DFT results

| Compound | Space group | Case | Theory | Remark | Result |
|---|---|---|---|---|---|
| ScAl4P3Se3 | No. 25 | - | RS-DDH | - | calculated smallest direct gap 1.521 eV |
| Cd3Zn3S2Te4 | No. 8 | +1% biaxial strain in the (001) plane | GGA-PBEsol | - | volume 28 Å³ per atom |
| AuGeBi | P3m1 | - | PET-OMat-S (machine-learned potential) | doubtful: it relaxed to a cell whose proportions differ from the given one's by over 8% | lowest optical phonon at the zone centre (negative if imaginary) 64.66 cm⁻¹ |
| MoWGe4 | No. 65 | - | r²SCAN | without LO-TO splitting | top optical phonon 269 cm⁻¹ |